First-principles data

## CsSc₁₃In₁₂Hf₅Se₃₆ (No. 10)
r2SCAN+rVV10 results
ρ_calc: 5.26 g/cm³
energy above the convex hull of competing phases: 37 meV atom⁻¹
cohesive energy: 4.68 eV/atom